Calculated properties

When PbCd2SSe2 (P-3m1) is calculated with HSEsol, the calculated band gap is 0.77 eV.
We ran GFN1-xTB (tight binding) on CuAu-ordered GaP0.5As0.5 and found that its minimum optical phonon frequency ω_min at the Γ point (imaginary modes negative) is 75.25 1/cm.
When Ge1 Nb1 Si9 W4 (#107) is calculated with PBE, the average volume per atom is 14.1 Å³ per atom.
When SnV3Ge4 (P-43m) is calculated with PBEsol, the DOS within ~0.2 eV of EF is 1.074 states/eV per atom, the DOS spin polarization near EF is 84.12 % and the largest atomic spin magnetic moment is 0.929 μB.